Calculated properties

crystal, space group, method, lowest optical phonon frequency at Γ (imaginary shown as negative) [1/cm]
RuNdCa2O6, Fm-3m, SevenNet-l3i5 (machine-learned potential), -227.6
InZnPTe, R3m, N12, 46.30